Mo1 S1 Se1, sheet, uniaxial ΔL/L_0 = +2% along the in-plane direction orthogonal to a shortest lattice vector
functional: PET-OMat-S (machine-learned potential)
strain energy: 3.650 meV/atom
in-plane uniaxial stress (+ tensile, − compressive): 1.944 N/m

Al2 Bi1 Sb1 (No. 160)
functional: HSEsol
calculated lowest direct bandgap: 1.037 eV